We ran DFT (r2SCAN) on VNi6Pt5 (Immm, No. 71) and found that its formation enthalpy is -0.2 eV/atom.

We ran DFT (r2SCAN) on Ir4Zn (I4/m, No. 87) and found that its electronic density of states N(E_F) with SO coupling is 0.48 per eV per atom and its SOC-corrected cohesive energy is 5.47 eV/atom.

When CsK2Sb2Br9 (P-3m1, No. 164) is calculated with r2SCAN+rVV10 shifted to the HSE06 gap, the theoretical absorption onset relative to the band gap is 0.06 eV, the absorption threshold for vertical transitions at α = 10 μm⁻¹ is 2.68 eV, the α_dir(589 nm) is 0.00 per μm and the limiting efficiency of a 0.5-micrometre-thick solar cell based on the direct absorption spectrum is 15.0 %.

We ran r2SCAN+U on Cs2RbPuF6 (Fm-3m, No. 225) and found that its magnetization M is 0.5 Bohr magnetons per atom.